Calculated properties

With r2SCAN+rVV10 with HSE06 band edges, we obtain for an aluminum antisite on the antimony site in AlSr<sub>3</sub>Sb<sub>3</sub> (Cmce, No. 64) (Wyckoff position 8f (0, 0.21, 0.39), at the chemical potential limit most favorable to the defect) a formation energy for E<sub>F</sub> in the middle of the band gap of 1.92 eV.

Calculations on the ZrCa<sub>2</sub>O<sub>4</sub>(110) surface (Pbam, No. 55) (Ca-terminated, with O beneath, from the bulk band edges) with HSE06 yield an E<sub>vac</sub> − E<sub>VBM</sub> of 5.19 eV.

Calculations on the CuCaP<sub>2</sub>O<sub>7</sub>(001) surface (P2<sub>1</sub>/c, No. 14) (O-terminated, with Ca beneath) with r²SCAN yield a γ<sub>surf</sub> of 0.83 J m⁻².

Calculations on Mn<sub>2</sub>TeSe<sub>3</sub> (P-3m1, No. 164) with r2SCAN+rVV10 yield a layer thickness between outermost atomic planes of 3.42 Å, a lattice strain on going from bulk to free-standing monolayer of -2.1 %, an interlayer d-spacing of the bulk of 5.77 Å and a minimum interlayer atom–atom distance of 3.44 Å.

With r2SCAN with HSE06 band edges, we obtain for an arsenic substitutional on antimony in PtDySb (F-43m, No. 216) (in the growth regime where the defect forms most readily) a formation energy for E<sub>F</sub> in the middle of the band gap of 0.40 eV.

Calculations on a bismuth monovacancy in BiAc<sub>2</sub>Rb<sub>3</sub>S<sub>6</sub> (C2/m, No. 12) with r2SCAN+rVV10 with HSE06 band edges yield a trap level E<sub>t</sub> − E<sub>v</sub> (3+/+) of 0.56 eV, a trap depth E<sub>c</sub> − E<sub>t</sub> (3+/+) of 3.20 eV, a trap level E<sub>t</sub> − E<sub>v</sub> (+/2−) of 1.09 eV, a trap depth E<sub>c</sub> − E<sub>t</sub> (+/2−) of 2.67 eV, a trap level E<sub>t</sub> − E<sub>v</sub> (2−/3−) of 1.42 eV and a trap depth E<sub>c</sub> − E<sub>t</sub> (2−/3−) of 2.34 eV.

Calculations on a tellurium monovacancy in Bi<sub>3</sub>AsTe<sub>6</sub> (R3m, No. 160) (3a site at (0, 0, 0.7)) with HSE06 (remark: further charges may be stable) yield a trap level E<sub>t</sub> − E<sub>v</sub> (2+/0) of 0.55 eV and a trap depth E<sub>c</sub> − E<sub>t</sub> (2+/0) of 0.09 eV.

Calculations on the (110) surface of Fe2NiGa (F-43m) (ending in Fe2NiGa over Fe2NiGa) with r²SCAN yield an isotropic part of the surface stress tensor (positive for tension) of 2.3 N/m.

Calculations on a zinc substitutional on gallium in GaBaF<sub>5</sub> (P2<sub>1</sub>2<sub>1</sub>2<sub>1</sub>, No. 19) (in the growth regime where the defect forms most readily) with r2SCAN with HSE06 band edges (remark: further charges may be stable; Its formation energy is below zero at every Fermi level, so either the crystal takes up this defect in bulk, or a competing phase that would limit it isn't listed) yield a formation energy E<sub>f</sub> of the defect with charge 0 for a Fermi level at the top of the valence band of -0.21 eV and a formation energy E<sub>f</sub> of the defect with charge -1 for a Fermi level at the top of the valence band of 3.41 eV.

Calculations on the Al<sub>2</sub>ZnY<sub>3</sub>(103) surface (P4/mmm, No. 123) (Al2ZnY3-terminated, with Al2ZnY3 beneath) with r²SCAN yield a work function φ of 3.49 eV.

With HSE06, we obtain for a lithium monovacancy in lithium niobite (LiNbO<sub>2</sub>) (R3m, No. 160) a trap level E<sub>t</sub> − E<sub>v</sub> (0/−) of 0.05 eV and a trap depth E<sub>c</sub> − E<sub>t</sub> (0/−) of 2.40 eV.

With r2SCAN+rVV10 with HSE06 band edges, we obtain for an indium monovacancy in Al<sub>4</sub>InSb<sub>5</sub> (Imm2, No. 44) (remark: further charges may be stable) a number of unpaired electrons per defect of charge +1 of 0.00, a number of unpaired electrons per defect of charge -1 of 0.00, a number of unpaired electrons per defect of charge -2 of 1 and a number of unpaired electrons per defect of charge -3 of 0.00.